Ba2Rh intermetallic (space group No. 136), (110) surface plane, 10.1 Å film by DFT (PBEsol) -> density of states within about 0.2 eV of the Fermi level 1.102 states/eV per atom